{"compound": "monoclinic BaBi2O4", "space_group": "C2/c", "system": "(20-1) surface plane", "method": "r²SCAN+U", "E_surf [J m-2]": 0.3}
{"compound": "trigonal KNaLa4Ge2Te3", "space_group": "P3m1", "method": "DFT-PBEsol", "shear modulus G [GPa]": 17, "Young's modulus [GPa]": 44}